Calculated properties

FeRhPt in Cmcm | DFT (r2SCAN) | NN Fe–Pt separation: 2.63 Å | NN Fe–Rh separation: 2.65 Å
Mg3MnTa3N8 in R-3m | DFT (r2SCAN) | NN Mn–N separation: 2.03 Å | NN Ta–N separation: 2.10 Å | NN Mg–N separation: 2.19 Å